DFT results

Crystal	System	Theory	Remark	Result
clean (100) facet of TiN	ordered monolayer of the phosphonic acid C6H7O3P (R-PO(OH)2 → RPO3* + H2, R = phenyl), grafting density 3.2 molecules/nm², 2 per simulation cell	optB88-vdW on rev-vdW-DF2 geometries	this kind of calculation missed its lab check; such changes were mostly too negative; noisy by about 0.05 eV	change in work function on coating 0.61 eV
amorphous MoO3 with 4.1 OH per nm² (a model of molybdenum's native oxide)	reaction O-[C6H11]* + HfCl4 → O-HfCl3* + [C6H11]Cl at a full inhibitor layer of 3-hexyne (bound by hexyne + H* → C6H11*; 2.7 per nm²), 1.46 nm² cell, gas at 10 Pa	transition-state theory on optB88-vdW//r²SCAN+rVV10	not checked against measurements; from a constrained structure, not a true saddle; its electronic state is in doubt; one patch of a glass that a learned potential made; other bonds change too; with estimated vibrations	log10 of the net rate per site in s⁻¹, ignoring competing reactions (150 °C) 1.5; log10 of the net rate per site in s⁻¹, ignoring competing reactions (250 °C) 1.2; log10 of the net rate per site in s⁻¹, ignoring competing reactions (350 °C) 0.9
freestanding (001)-oriented Hf$_{0.5}$Zr$_{0.5}$O$_{2}$ thin film 6 cation layers thick, cut from the ferroelectric orthorhombic Pca2_1 phase	polar axis c, Hf and Zr in alternate planes, with 1 × (3 O replaced by 2 N) on each face per 26 Å² cell, faces named by its polarization as cut	r²SCAN+rVV10	not checked against measurements; the film left that phase as it relaxed, and what it became depends on the search	change from the bulk in the spacing between cation layers 1 and 2 (counted from the polarization's positive face) -10.2 %; change from the bulk in the spacing between cation layers 2 and 3 (counted from the polarization's positive face) 11.1 %; change from the bulk in the spacing between cation layers 3 and 4 (counted from the polarization's positive face) -8.4 %; change from the bulk in the spacing between cation layers 4 and 5 (counted from the polarization's positive face) 11.0 %; change from the bulk in the spacing between cation layers 5 and 6 (counted from the polarization's positive face) -11.3 %
polar orthorhombic (Pca21) HfO2 with Y on 6.25% of the cation sites and compensating vacancies on 1.56% of the O sites	(111) film at -1% biaxial strain, one quasi-random Hf30Y2O63 cell	r²SCAN	not checked against measurements	mean static permittivity (at fixed strain) 21.0; static permittivity normal to the film (at fixed strain) 21.5; mean optical permittivity 4.65; static permittivity along the long axis a (at fixed strain) 18.6; static permittivity along b (at fixed strain) 22.3; static permittivity along the polar axis c (at fixed strain) 22.0